DFT results

RPBE on r2SCAN geometries gives Ir migration by the vacancy mechanism in Pd2Si (space group P-62m) (on Pd's site, paired with a vacancy of Pd) (remark: not checked against measurements; activation energies built on it missed their lab check) a migration barrier (along [001]) of 1.35 eV, a upper bound on the migration barrier (in all three dimensions) of 1.58 eV and a top of the highest hop in which the guest moves (above the lowest guest-vacancy pair) of 1.35 eV.
r2SCAN+rVV10 gives a bilayer of H-MoSTe (S-Mo-Te from the bottom) on H-MoSTe (Te-Mo-S from the bottom) with its upper layer shifted 5/12 of the cell's long diagonal from AbA AcA stacking (sites lettered from the bottom, anions in capitals, AbA BaB is at 1/3) (remark: not checked against measurements) an energy relative to AbA BaB stacking of 7.49 meV per unit cell and an interlayer spacing between the facing atomic planes of 3.111 Å.
LAK on r2SCAN geometries predicts that an O atom (bonded to 3 In; 3.54 Å from the defect) at interstitial H (charge -1; as H on metal; nearest metals In at 2.0 Å, In at 2.1 Å, In at 2.1 Å, In at 2.4 Å and In at 4.0 Å) in amorphous In-Ga-O with In:Ga = 3:1 (remark: such values missed their lab check; a learned potential made the glass; usually not the lowest form at this charge) has a quadrupole coupling C_Q of ¹⁷O of 3.96 MHz.
r2SCAN+rVV10 gives one N2 molecule in Si<sub>44</sub>N<sub>62</sub>H<sub>26</sub> supercell representing amorphous SiN:H with 20 at% H (at one cell's bottleneck, in a ring of 10 Si and 10 N atoms, centred 1.68 Å from the nearest atom of the undisturbed glass, closest contact N to H 2.06 Å, at the transition state) (remark: the glass is a bond-switching model; for the intact gas, which may also react with the glass) a Bader charge of the molecule of -0.07 e, a bond length in the molecule of 1.115 Å, a largest displacement of an atom of the glass of 0.59 Å and a strain energy of the glass of 0.46 eV.
HSE predicts that magnesium in an interstitial position in Ge4 S3 Se1 (space group P-1) (chemically ordered alloy) (remark: a further charge may be stable; a lower state may be missing; this method missed its lab check) has a highest stable charge of 2 e.
r2SCAN with a full core hole predicts that an O atom (neighbours Zn at 1.99 Å (which has 4 O), Zn at 2.00 Å (4 O), Zn at 2.06 Å (4 O), In at 2.08 Å (5 O)) in amorphous In-Zn-O with In:Zn = 1:5 (defect-free, melt-quenched sample 3, broadened by 1 eV, energy scale aligned to the experimental peak of ZnO) (remark: not checked against measurements; a learned potential made the glass) has a peak cross-section of the O K-edge absorption (1st of 3 peaks) of 0.93 Mb, a peak cross-section of the O K-edge absorption (2nd of 3 peaks) of 1.15 Mb and a peak cross-section of the O K-edge absorption (3rd of 3 peaks) of 0.38 Mb.
r²SCAN gives an O atom (bonded to 1 In and 3 Zn; 2.61 Å from the defect) at an O vacancy holding one H (charge -1; as H on metal; the missing O was bonded to 3 In and 1 Zn; nearest metals In at 2.0 Å, In at 2.1 Å, Zn at 2.4 Å, Zn at 3.2 Å and Zn at 3.2 Å) in amorphous oxide with a metal composition of In:Ga:Zn = 2:1:3 (remark: such values missed their lab check; a learned potential made the glass; it may ionize in a larger cell; metals trap two of the electrons, and in HSE06 such forms are almost never as stable as charge +1; includes a lasting rearrangement of the glass) a quadrupole coupling C_Q of ¹⁷O of 2.48 MHz and a field-gradient asymmetry η of 0.51.
r²SCAN predicts that GaP (F-43m) with Tl on 3.12% of the Ga sites (7.7×10²⁰ cm⁻³) (periodic array of neutral dopants, at the undoped r2SCAN lattice, no spin-orbit coupling) (remark: not checked against measurements) has a shift of the valence band edge on doping (aligned at the host's cores) of 0.036 eV, a spectral weight kept by the valence band edge of 97 %, a share of the valence band edge on Tl of 1.7 %, a shift of the conduction band edge on doping (aligned at the host's cores) of 0.001 eV, a spectral weight kept by the conduction band edge of 97 % and a share of the conduction band edge on Tl of 3.2 %.
HSE gives interstitial N in luzonite Ga3AlAs4 (space group P-43m) (an ordered alloy) (remark: a lower state may be missing; a charge may not be stable; this method missed its lab check) a transition level above valence band (+1/0) of 0.07 eV and a transition level below conduction band (+1/0) of 1.61 eV.
r2SCAN+rVV10 gives a free-standing (100) slab of polar orthorhombic (Pca21) ZrO<sub>2</sub> with 6 cation layers (polar axis [001], replacements of 3 O by 2 N, 1 per side per 26 Å² cell) (remark: not checked against measurements) a spacing between cation layers 1 and 2 (counted from the surface, mean of both faces) of 2.486 Å, a spacing between cation layers 2 and 3 (counted from the surface, mean of both faces) of 2.606 Å and a spacing between cation layers 3 and 4 (counted from the surface, mean of both faces) of 2.642 Å.
DD-RSH-CAM predicts that silver substituting for gallium in Al3 Ga1 P4 (space group P-43m) (chemically ordered alloy) has a distance from the Ag atom to its nearest neighbour, P (charge +1) of 2.51 Å, a displacement of the Ag atom from the lattice site (charge +1) of 0.01 Å, a distance from the Ag atom to its nearest neighbour, P (charge 0) of 2.46 Å, a displacement of the Ag atom from the lattice site (charge 0) of 0.08 Å, a distance from the Ag atom to its nearest neighbour, P (charge -2) of 2.48 Å and a displacement of the Ag atom from the lattice site (charge -2) of 0.01 Å.
r2SCAN on r2SCAN+rVV10 geometries gives intact adsorbed GaEt3 on pristine CoSi<sub>2</sub>(111) terminated by a complete Si–Co–Si triple layer (adsorbate coverage of 0.91 per nm²) (remark: at best metastable, as a reacted form is lower) a work function with the adsorbate of 5.24 eV.
LAK on r2SCAN geometries gives F-43m BP with [Se_P] = 1.3×10²¹ cm⁻³ (3.12% of P sites) (non-SOC calculation, ordered array of neutral impurities, host at its undoped r2SCAN lattice constants) (remark: not checked against measurements) a shift of the valence band edge on doping (aligned at the host's cores) of -0.073 eV, a spectral weight kept by the valence band edge of 99 %, a share of the valence band edge on Se of 1.4 %, a shift of the conduction band edge on doping (aligned at the host's cores) of -0.094 eV, a spectral weight kept by the conduction band edge of 98 % and a share of the conduction band edge on Se of 3.7 %.
r²SCAN gives an O atom (bonded to 1 Ga and 3 Zn at 1.88 to 2.01 Å) in amorphous Ga-Zn-O with Ga:Zn = 1:5 (defect-free, melt-quenched sample 7) (remark: such values missed their lab check; a learned potential made the glass) a quadrupole coupling C_Q of ¹⁷O of 1.43 MHz and a field-gradient asymmetry η of 0.85.
r²SCAN gives the complex formed by tellurium substituting for arsenic and the aluminum vacancy in cubic AlAs (energetically preferred configuration in each charge state) (remark: not checked against measurements) a lowest principal value of the elastic dipole (positive if it expands the crystal) (charge -2, Fermi level at the valence band top) of -2.0 eV, a middle principal value of the elastic dipole (positive if it expands the crystal) (charge -2, Fermi level at the valence band top) of 0.1 eV and a highest principal value of the elastic dipole (positive if it expands the crystal) (charge -2, Fermi level at the valence band top) of 0.1 eV.
HSE06 ΔSCF on r2SCAN+rVV10 geometries predicts that an O atom (bonded to N, and to Hf of the surface) of intact adsorbed N2O on surface-fluorinated monoclinic HfO<sub>2</sub>(001) bearing 7.6 bridging fluorine atoms per square nanometer (adsorbate coverage of 0.95 per nm²) (remark: not checked against measurements; one of several forms of this termination; the surface is metastable, as it has a lower form) has a core-level O 1s binding-energy shift (relative to O bonded to N in gaseous N2O) of -0.17 eV.
r²SCAN gives tungsten in an interstitial position in sapphire (Al<sub>2</sub>O<sub>3</sub>) (overall spin moment 1 μB when the defect charge is -1, 0 μB when it is -2) (remark: one charge is never the lowest (negative U); such energies were too low in their lab check) a vertical photoionization energy (electron release from charge -2) of 2.11 eV and a vertical emission energy if radiative (hole capture at charge -2) of 5.04 eV.
DD-r2SCAN predicts that Al on Si's site next to interstitial F in 4H-SiC (space group P63mc) (on the hexagonal site of Si, net spin 0 μB at charge 0 and 1 μB at charge -1, in a metastable form at charge 0) (remark: a lower electronic state was found; one charge is never the lowest (negative U); one vibration describes it poorly; from an extrapolated curve; such barriers missed their lab check, and real ones can be far lower) has a classical capture barrier from the configuration-coordinate curves (electron capture at charge 0) of 0.84 eV.
rev-vdW-DF2 gives bond cleavage in N<sub>2</sub>H<sub>4</sub>* to yield NH<sub>2</sub>NH* and H* on Ir(111) with an acetylacetonate adlayer of 1.9 ligands nm⁻² (1.61 nm² cell, acac: acetylacetonate) (remark: this method missed its lab check on clean surfaces' barriers) an activation barrier from the adsorbed reactant of 0.67 eV and a reverse activation barrier from the separately adsorbed products of 0.75 eV.
RPBE on r2SCAN geometries predicts that V migration by the vacancy mechanism in AuAl2 (space group Fm-3m) (on Al's site, paired with a vacancy of Al) (remark: the same calculation in r2SCAN missed its lab check) has an activation energy of diffusion at a fixed vacancy concentration of 0.73 eV.
r²SCAN gives the 19 O atoms (those within 4 Å of the defect) at an O vacancy with one H 4.2 Å away (charge -1; as H on metal; the missing O was bonded to 4 Zn; the metals nearest to the vacant site are Zn at 1.5 Å, Zn at 1.7 Å, In at 2.1 Å, Zn at 2.7 Å and Zn at 3.3 Å) in amorphous In-Ga-Zn oxide (In:Ga:Zn = 1:1:4) (remark: not checked against measurements; a learned potential made the glass; it may ionize in a larger cell; metals trap two of the electrons, and in HSE06 such forms are almost never as stable as charge +1; without the cell's charged background, about 0.2 eV higher per unit of positive charge) a mean initial-state O 1s binding-energy shift (relative to the same atoms without the defect) of -0.14 eV.
DFT-LDA gives the polar Pca2₁ phase of Hf<sub>0.5</sub>Zr<sub>0.5</sub>O<sub>2</sub> with 12.5 cat.% Sc and compensating vacancies on 3.12% of O sites (in-plane lattice fixed to the polar phase's (111) plane at 0% biaxial strain, most stable orientation of this phase, one Hf<sub>14</sub>Zr<sub>14</sub>Sc<sub>4</sub>O<sub>62</sub> special quasirandom structure) (remark: not checked against measurements) an energy relative to the polar Pca21 film of 0.0 meV per formula unit.
r2SCAN molecular dynamics gives one impact of a neutral 50 eV Kr atom on Si(100)-(2×1), with one Cl on each dimer atom (incident along the normal, on a line that passes 1.91 Å from Si 1.2 Å below the top and 0.14 Å from Si 2.5 Å below the top, slab at 0 K, depths below the host's highest atom, negative above it) (remark: one trajectory, not a mean) a gain in potential energy (at 1.2 fs) of -0.04 eV, a gain in potential energy (at 7.3 fs) of 0.06 eV, a gain in potential energy (at 13.3 fs) of 0.54 eV, a gain in potential energy (at 19.4 fs) of 1.55 eV, a gain in potential energy (at 25.6 fs) of 2.35 eV and a gain in potential energy (at 31.8 fs) of 1.97 eV.
r²SCAN gives the (21-31) TB in hcp-Ti (remark: may depend on the cell's size) a shortest Ti-Ti distance of 2.53 Å.
r2SCAN+rVV10 predicts that one HCl molecule in amorphous GeSe2 (at one cell's lowest site, centred 3.39 Å from the nearest atom of the undisturbed glass, closest contact H to Se 2.34 Å) (remark: not checked against measurements; a learned potential made the glass) has a solution energy (from the free gas, negative if bound) of -0.46 eV and a zero-point correction to the solution energy of 0.04 eV.
transition-state theory on HSE06-D3(BJ)//r2SCAN+rVV10 gives the reaction N-AlH2(NEtMe2)* + NH3 → N-AlH(NH2)(NEtMe2)* + H2 (co-reactant's ligand exchange; following N-H* + AlH3(NEtMe2) → N-AlH2(NEtMe2)* + H2; the grafted Al is bonded to one N and two NH2 of the surface) on (10-10) face of AlN with all outermost Al singly NH<sub>2</sub>-terminated and all outermost N singly H-terminated (simulation cell of area 0.93 nm²) (remark: r2SCAN+rVV10 missed its lab check on barriers; a ligand had already left the adsorbed group, unlike in the equation; the reference surface relaxed to a lower form; the starting fragment isn't quite the equation's) a log10 of the rate of crossing the barrier in s⁻¹ (from the gas at 1 Torr, per free site, 100 °C) of -2.7, a log10 of the rate of crossing the barrier in s⁻¹ (from the gas at 1 Torr, per free site, 200 °C) of -1.8, a log10 of the rate of crossing the barrier in s⁻¹ (from the gas at 1 Torr, per free site, 300 °C) of -1.3, a log10 of the rate of crossing the barrier in s⁻¹ (from the gas at 1 Torr, per free site, 400 °C) of -0.8, a log10 of the rate constant of crossing the barrier in s⁻¹ (from the adsorbed state, 100 °C) of 4.0 and a log10 of the rate constant of crossing the barrier in s⁻¹ (from the adsorbed state, 200 °C) of 5.6.
r2SCAN+rVV10 predicts that the ligand transfer F* + Si(CH3)4 → CH3* + SiF(CH3)3, which hands CH3 to a top In atom (originally bonded to 3 O and 3 F) on fluorinated bixbyite In2O3(111), with 3.4 F per nm² (1.78 nm² cell) (remark: this method missed its lab check on barriers; the reagent may bind far more strongly at the surface's O) has an activation barrier (from the adsorbed state) of 1.64 eV and an overall barrier (largest rise from any state to a later one, desorption included) of 1.64 eV.
DD-PBE0 on HSE06 geometries gives the magnesium–vacancy pair in cubic diamond (C) (charge -3, spin 1/2, about Ci symmetry, nucleus: C with 3 C at 1.49 to 1.51 Å and 1 Mg at 2.07 Å, with the most spin, mean of 2 alike) an isotropic ¹³C hyperfine coupling a of 80.1 MHz, an axial ¹³C hyperfine coupling b (A∥ = a + 2b) of 23.6 MHz and a net spin on the atom (in its Voronoi cell) of 0.205 electrons.
HSE06+rVV10 on r2SCAN+rVV10 geometries predicts that single V atom on free-standing ML 1H-WS<sub>2</sub> with a pair of nearest-neighbour vacant S columns (remark: not checked against measurements; leaving the opening costs more) has a barrier to pass through the sheet from where it lands of 2.14 eV.
r²SCAN predicts that an In atom (bonded to 6 O at 2.12 to 2.31 Å) in amorphous In-Ga-Zn oxide (In:Ga:Zn = 1:4:1) (defect-free, quenched sample 6) (remark: such values missed their lab check, which had only other elements; a learned potential made the glass) has a quadrupole coupling C_Q of ¹¹⁵In of -133 MHz and a field-gradient asymmetry η of 0.84.
ωB97M-V/C-PCM//B3LYP-D4 predicts that water-induced Si–O bond scission in aqueous SiF<sub>3</sub>-OSiH<sub>3</sub> (a molecular model of SiO<sub>2</sub>) (neat H₂O, associative path, 4 added explicit H₂O) (remark: this method missed its lab check) has a Gibbs energy of the reactant complex relative to the separated reactants (25 °C) of 30.3 kJ/mol, a Gibbs energy of the first transition state relative to the separated reactants (Si-O forms, 25 °C) of 38.4 kJ/mol, a Gibbs energy of the first intermediate relative to the separated reactants (adduct, 25 °C) of 23.5 kJ/mol, a Gibbs energy of the second intermediate relative to the separated reactants (adduct, 25 °C) of 22.1 kJ/mol, a Gibbs energy of the third transition state relative to the separated reactants (Si-O breaks and H transfer, 25 °C) of 39.6 kJ/mol and a Gibbs energy of the product complex relative to the separated reactants (25 °C) of 32.8 kJ/mol.
GGA-PBEsol predicts that CuAl2 (space group I4/mcm) (C16 structure, in shear on (110) along [1-11], other stresses relaxed) has a true shear stress (at 1.4% shear strain) of 0.74 GPa, a true shear stress (at 3.5% shear strain) of 1.71 GPa, a true shear stress (at 7% shear strain) of 3.25 GPa, a true shear stress (at 10.5% shear strain) of 4.32 GPa, a true shear stress (at 14% shear strain) of 5.77 GPa and a true shear stress (at 17.5% shear strain) of 6.78 GPa.